DFT results

Crystal; Symmetry; System; Functional; Remark; net p-electron spin within the atom's projector augmented-wave sphere [electrons]
monoclinic hafnium dioxide; -; S substituting for O adjacent to Sr substituting for Hf, charge +1, spin 1/2, on the O site with 3 Hf at a mean 2.08 Å, about C1 symmetry, nucleus: O with 3 Hf at 2.04 to 2.13 Å, 2.55 Å from the atom with the most spin; hybrid DFT (HSE06); this charge is never the stable one; 0.044
α-Al2O3; R-3c; Tc on Al's site, charge +3, spin 1/2, about C1 symmetry, nucleus: O with 1 Tc at 1.84 Å and 3 Al at 1.93 to 2.16 Å, 1.84 Å from the atom with the most spin; hybrid DFT (HSE06); -; 0.043